DLPNO-CCSD(T)/CBS//B3LYP-D4 plus ωB97M-V/SMD solvation run on aqueous reaction B(NH2)2(NHB(OH)2) + H3PO4 → B(NH2)3 + P(O)(OH)2(OB(OH)2), undissociated molecules at 1 mol/L in pure water, no explicit solvent (remark: checked against only a few measurements) finished: reaction Gibbs energy ΔrG at 25 °C = -17.4 kJ mol⁻¹
r2SCAN-D4/SMD//B3LYP-D4 run on the aqueous reaction H2O2 + H12Si6 (SMILES [SiH2]1[SiH2][SiH2][SiH2][SiH2][SiH2]1) → H2O + H12OSi6 (SMILES O1[SiH2][SiH2][SiH2][SiH2][SiH2][SiH2]1), undissociated molecules at 1 mol/L in pure water, no explicit solvent (remark: checked against only a few measurements) finished: reaction Gibbs energy ΔrG at 25 °C = -464.4 kJ mol⁻¹
LC-ωPBE-D3(BJ)/SMD//B3LYP-D4 run on aq. reaction producing PH3 + In(OH)3(H2O) from H2O + In(OH)2(PH2)(H2O), undissociated molecules at 1 mol/L in pure water, no explicit solvent (remark: checked against only a few measurements) finished: reaction Gibbs energy ΔrG at 25 °C = 20.2 kJ mol⁻¹
LC-ωPBE-D3(BJ)/SMD//B3LYP-D4 run on the aqueous reaction H2SO4 + Ga(OH)2(OGa(OH)2(H2O))(H2O) → S(O)2(OH)(OGa(OH)2(H2O)) + Ga(OH)3(H2O), undissociated molecules at 1 mol/L in pure water, no explicit solvent (remark: checked against only a few measurements) finished: reaction Gibbs energy ΔrG at 25 °C = -16.1 kJ mol⁻¹
ωB97M-V/SMD//B3LYP-D4 run on aq. reaction producing Si(CH3)(ONH2)(OSiH3)2 + SiH3(OH) from Si(CH3)(OSiH3)3 + NH2OH, undissociated molecules at 1 mol/L in pure water, no explicit solvent (remark: checked against only a few measurements) finished: reaction Gibbs energy ΔrG at 25 °C = 15.4 kJ mol⁻¹, ΔE_elec of reaction = 13.7 kJ mol⁻¹
LC-ωPBE-D3(BJ)/SMD//B3LYP-D4 run on aq. reaction producing H2O + GaCl2(OSbH2)(H2O) from H2O2 + GaCl2(SbH2)(H2O), undissociated molecules at 1 mol/L in pure water, no explicit solvent (remark: checked against only a few measurements) finished: reaction Gibbs energy ΔrG at 25 °C = -348.2 kJ mol⁻¹
DLPNO-CCSD(T)/CBS//B3LYP-D4 plus ωB97M-V/SMD solvation run on aq. reaction producing SiF(OH)2(NH2) + SiH3(OH) from NH3 + SiF(OH)2(OSiH3), undissociated molecules at 1 mol/L in pure water, no explicit solvent (remark: checked against only a few measurements) finished: reaction Gibbs energy ΔrG at 25 °C = 47.7 kJ mol⁻¹
LC-ωPBE-D3(BJ)/SMD//B3LYP-D4 run on aqueous reaction HF + H8O6Si4 (SMILES O[Si]1(O)O[SiH2]O[SiH2]O[SiH2]O1) → SiF(OH)2(OSiH2OSiH2OSiH2OH), undissociated molecules at 1 mol/L in pure water, no explicit solvent (remark: checked against only a few measurements; the continuum hydrates HF too weakly) finished: reaction Gibbs energy ΔrG at 25 °C = -3.1 kJ mol⁻¹
LC-ωPBE-D3(BJ)/SMD//B3LYP-D4 run on the aqueous reaction H2O2 + GeH(OH)(SiH3)2 → H2O + GeH(OH)(SiH3)(OSiH3), undissociated molecules at 1 mol/L in pure water, no explicit solvent (remark: checked against only a few measurements) finished: reaction Gibbs energy ΔrG at 25 °C = -440.9 kJ mol⁻¹
LC-ωPBE-D3(BJ)/SMD//B3LYP-D4 run on the aqueous reaction SiF3(N(SiH3)2) + H2SO4 → SiF3(OS(O)2(OH)) + SiH3(NHSiH3), undissociated molecules at 1 mol/L in pure water, no explicit solvent (remark: checked against only a few measurements) finished: reaction Gibbs energy ΔrG at 25 °C = 15.6 kJ mol⁻¹
LC-ωPBE-D3(BJ)/SMD//B3LYP-D4 run on the aqueous reaction HF + Si(NH2)2(NHSiH3)2 → SiH3(NH2) + SiF(NH2)2(NHSiH3), undissociated molecules at 1 mol/L in pure water, no explicit solvent (remark: checked against only a few measurements; the continuum hydrates HF too weakly) finished: reaction Gibbs energy ΔrG at 25 °C = -76.7 kJ mol⁻¹
PBE0-D3(BJ)/SMD//B3LYP-D4 run on the aqueous reaction HOCl + Si(OH)2(GeH3)2 → HCl + Si(OH)2(GeH3)(OGeH3), undissociated molecules at 1 mol/L in pure water, no explicit solvent (remark: checked against only a few measurements) finished: reaction Gibbs energy ΔrG at 25 °C = -365.8 kJ mol⁻¹
r2SCAN-D4/SMD//B3LYP-D4 run on the aqueous reaction H3PO4 + Zr(OH)3(OSi(OH)3) → Si(OH)3(OP(O)(OH)2) + Zr(OH)4, undissociated molecules at 1 mol/L in pure water, no explicit solvent (remark: checked against only a few measurements) finished: reaction Gibbs energy ΔrG at 25 °C = 19.4 kJ mol⁻¹
DLPNO-CCSD(T)/CBS//B3LYP-D4 plus ωB97M-V/SMD solvation run on aq. reaction producing CH3CH2OH + Si(OH)4 from Si(OH)3(OCH2CH3) + H2O, undissociated molecules at 1 mol/L in pure water, no explicit solvent (remark: checked against only a few measurements) finished: reaction Gibbs energy ΔrG at 25 °C = -8.7 kJ mol⁻¹
ωB97M-V/SMD//B3LYP-D4 run on aq. reaction producing GeCl4 + GeH3(OH) from HCl + GeCl3(OGeH3), undissociated molecules at 1 mol/L in pure water, no explicit solvent (remark: checked against only a few measurements) finished: reaction Gibbs energy ΔrG at 25 °C = -12.1 kJ mol⁻¹, ΔE_elec of reaction = -12.4 kJ mol⁻¹
ωB97M-V/SMD//B3LYP-D4 run on aq. reaction producing GeH2F(OH) + SiH4 from HF + GeH2(OH)(SiH3), undissociated molecules at 1 mol/L in pure water, no explicit solvent (remark: checked against only a few measurements; the continuum hydrates HF too weakly) finished: reaction Gibbs energy ΔrG at 25 °C = -67.6 kJ mol⁻¹, ΔE_elec of reaction = -61.8 kJ mol⁻¹
DLPNO-CCSD(T)/CBS//B3LYP-D4 plus ωB97M-V/SMD solvation run on the aqueous reaction H2O2 + Sn(OH)3(OSn(OH)3) → Sn(OH)3(OOH) + Sn(OH)4, undissociated molecules at 1 mol/L in pure water, no explicit solvent (remark: checked against only a few measurements) finished: reaction Gibbs energy ΔrG at 25 °C = 12.4 kJ mol⁻¹
r2SCAN-D4/SMD//B3LYP-D4 run on aq. reaction producing SiBr(OH)(SiH3)2 + SiH3Br from Br2 + Si(OH)(SiH3)3, undissociated molecules at 1 mol/L in pure water, no explicit solvent (remark: checked against only a few measurements) finished: reaction Gibbs energy ΔrG at 25 °C = -287.0 kJ mol⁻¹
DLPNO-CCSD(T)/CBS//B3LYP-D4 plus ωB97M-V/SMD solvation run on the aqueous reaction NH3 + Si(OH)3(OSi(OH)3) → Si(OH)3(NH2) + Si(OH)4, undissociated molecules at 1 mol/L in pure water, no explicit solvent (remark: checked against only a few measurements) finished: reaction Gibbs energy ΔrG at 25 °C = 46.6 kJ mol⁻¹
ωB97M-V/C-PCM//B3LYP-D4 run on aq. reaction producing HCl + Ge(OH)3(OOH) from H2O2 + GeCl(OH)3, undissociated molecules at 1 mol/L in pure water, no explicit solvent (remark: checked against only a few measurements) finished: reaction Gibbs energy ΔrG at 25 °C = 42.3 kJ mol⁻¹
PBE0-D3(BJ)/SMD//B3LYP-D4 run on aqueous reaction H2O + H14Si9 (SMILES [SiH2]1[SiH]2[SiH2][SiH]3[SiH2][SiH]1[SiH2][SiH]3[SiH2]2) → H16OSi9 (SMILES O[SiH]1[SiH2][SiH]2[SiH2][SiH]([SiH3])[SiH2][SiH]1[SiH2]2), undissociated molecules at 1 mol/L in pure water, no explicit solvent (remark: checked against only a few measurements) finished: reaction Gibbs energy ΔrG at 25 °C = -21.0 kJ mol⁻¹
PBE0-D3(BJ)/SMD//B3LYP-D4 run on the aqueous reaction H3PO4 + [BF2(OH)(OSiH3)]⁻ → [P(O)(OH)2(OBF2(OH))]⁻ + SiH3(OH), undissociated molecules at 1 mol/L in pure water, no explicit solvent (remark: checked against only a few measurements) finished: reaction Gibbs energy ΔrG at 25 °C = -24.5 kJ mol⁻¹
ωB97M-V/SMD//B3LYP-D4 run on aq. reaction producing Si(NH2)3(ONH2) + SiH3(NH2) from NH2OH + Si(NH2)3(NHSiH3), undissociated molecules at 1 mol/L in pure water, no explicit solvent (remark: checked against only a few measurements) finished: reaction Gibbs energy ΔrG at 25 °C = -27.7 kJ mol⁻¹, ΔE_elec of reaction = -19.6 kJ mol⁻¹
LC-ωPBE-D3(BJ)/SMD//B3LYP-D4 run on aq. reaction producing SiH2F(OH) + AsH3 from HF + SiH2(OH)(AsH2), undissociated molecules at 1 mol/L in pure water, no explicit solvent (remark: checked against only a few measurements; the continuum hydrates HF too weakly) finished: reaction Gibbs energy ΔrG at 25 °C = -107.5 kJ mol⁻¹
PBE0-D3(BJ)/SMD//B3LYP-D4 run on reaction HCl + Al(OH)2(NHAl(OH)2(H2O))(H2O) → Al(OH)2(NH2)(H2O) + AlCl(OH)2(H2O) in water, undissociated molecules at 1 mol/L in pure water, no explicit solvent (remark: checked against only a few measurements) finished: reaction Gibbs energy ΔrG at 25 °C = -68.8 kJ mol⁻¹
ωB97M-V/SMD//B3LYP-D4 run on aq. reaction producing H2SO4 + GeH2(SiH3)(OSiH3) from S(O)2(OH)(OOH) + GeH2(SiH3)2, undissociated molecules at 1 mol/L in pure water, no explicit solvent (remark: checked against only a few measurements) finished: reaction Gibbs energy ΔrG at 25 °C = -440.6 kJ mol⁻¹, ΔE_elec of reaction = -444.6 kJ mol⁻¹
LC-ωPBE-D3(BJ)/SMD//B3LYP-D4 run on aqueous reaction HF + [Si(OH)3(OIn(OH)3)]⁻ → Si(OH)4 + [InF(OH)3]⁻, undissociated molecules at 1 mol/L in pure water, no explicit solvent (remark: checked against only a few measurements; the continuum hydrates HF too weakly; continuum solvation is poor at so high a charge) finished: reaction Gibbs energy ΔrG at 25 °C = -30.5 kJ mol⁻¹
DLPNO-CCSD(T)/CBS//B3LYP-D4 plus ωB97M-V/SMD solvation run on the aqueous reaction H2O + GeF(OH)2(SiH3) → GeF(OH)3 + SiH4, undissociated molecules at 1 mol/L in pure water, no explicit solvent (remark: checked against only a few measurements) finished: reaction Gibbs energy ΔrG at 25 °C = -18.7 kJ mol⁻¹
DLPNO-CCSD(T)/CBS//B3LYP-D4 plus ωB97M-V/SMD solvation run on aq. reaction producing CH3COOH + Si(OH)2(PH2)(SiH3) from CH3C(O)OOH + SiH(OH)(PH2)(SiH3), undissociated molecules at 1 mol/L in pure water, no explicit solvent (remark: checked against only a few measurements) finished: reaction Gibbs energy ΔrG at 25 °C = -448.6 kJ mol⁻¹
r2SCAN-D4/SMD//B3LYP-D4 run on As(OH)2(OAs(OH)2) + H2O → 2 As(OH)3 in water, undissociated molecules at 1 mol/L in pure water, no explicit solvent (remark: checked against only a few measurements) finished: reaction Gibbs energy ΔrG at 25 °C = -16.2 kJ mol⁻¹
ωB97M-V/C-PCM//B3LYP-D4 run on aq. reaction producing SiF(NH2)(OSiH3)2 + SiH3(OH) from HF + Si(NH2)(OSiH3)3, undissociated molecules at 1 mol/L in pure water, no explicit solvent (remark: checked against only a few measurements) finished: reaction Gibbs energy ΔrG at 25 °C = -30.9 kJ mol⁻¹
ωB97M-V/SMD//B3LYP-D4 run on the aqueous reaction H2SO4 + Al(OH)2(OAl(OH)2(H2O))(H2O) → S(O)2(OH)(OAl(OH)2(H2O)) + Al(OH)3(H2O), undissociated molecules at 1 mol/L in pure water, no explicit solvent (remark: checked against only a few measurements) finished: reaction Gibbs energy ΔrG at 25 °C = -18.9 kJ mol⁻¹, ΔE_elec of reaction = -14.0 kJ mol⁻¹